First-principles data

Within r2SCAN with HSE06 band edges, a Sr vacancy in SrCa5O6 (#12) (in the growth environment that most promotes this defect) is found to have a formation energy with Fermi level at valence band top (charge +2) of 3.64 eV, a formation energy with Fermi level at valence band top (charge +1) of 3.73 eV, a formation energy with Fermi level at valence band top (charge -1) of 4.12 eV and a formation energy with Fermi level at valence band top (charge -2) of 5.50 eV. the Ag2NiCr2S6(100) surface (#12) (top layer S, then 2 S) was studied in r2SCAN, where its surface energy equals 0.6 J/m2. Electron self-trapping in AgZn2GaO4 (#121) was studied in r2SCAN (remark: no self-trapped carrier was found), where its trapping energy equals 0.00 eV. the VCrB3(001) surface (#63) (top layer VCrB3, then VCrB3) was studied in r2SCAN, where its outer atoms move out from slab middle (B) equals 0.01 Å, its outer atoms move out from slab middle (Cr) equals -0.03 Å and its outer atoms move out from slab middle (V) equals -0.10 Å.